DFT results

| compound | space group | method | bulk modulus [GPa] |
|---|---|---|---|
| LiSc₂HfO₂N₂ | R3̄m, rhombohedral | r2SCAN+rVV10 | 161 |
| ScTa3O6 | R-3 | r2SCAN | 159 |